First-principles data

Formula & Case & Theory & Remark & Number of contacts from film O to electrode Ni, normalized by interface area [per nm²] & Minimum distance between O in the film and Ni in the electrode [Å] & Average O–Ni contact length (O in the film, Ni in the electrode) [Å] & Number of contacts from film Zr to electrode Ni, normalized by interface area [per nm²] & Minimum distance between Zr in the film and Ni in the electrode [Å] & Average Zr–Ni contact length (Zr in the film, Ni in the electrode) [Å] \\
\hline
(100) slab of the tetragonal P42/nmc polymorph of Hf₀.₅Zr₀.₅O₂ between short-circuited Ni(001) capacitor plates & 8 cation planes thick, ordered alloy, clamped to the polar phase's lattice, pseudocubic indices, fourfold axis in the plane along the polar phase's long axis, fcc Ni strained to fit the film, abrupt single-domain model, at the wider of its two interfaces & r2SCAN+rVV10 & not checked against measurements & 15.1 & 1.94 & 1.99 & 15.1 & 2.71 & 3.17 \\